Cd3S2Te (space group P6_3mc) was studied in Stillinger-Weber (force field), where its elastic constant C44 equals 28.98 GPa, its Poisson's ratio (Hill average) equals 0.261, its longitudinal speed of sound in a polycrystal equals 4.194 km/s, its transverse speed of sound in a polycrystal equals 2.384 km/s and its elastic Debye temperature equals 261.1 K.
Within PET-OMat-S (machine-learned potential), the lead manganese fluoride PbMn2F6 (space group P-31m) is found to have an elastic constant C44 of 30.26 GPa, a Poisson's ratio (Hill average) of 0.337, a longitudinal speed of sound in a polycrystal of 4.234 km/s, a transverse speed of sound in a polycrystal of 2.102 km/s and an elastic Debye temperature of 277.5 K.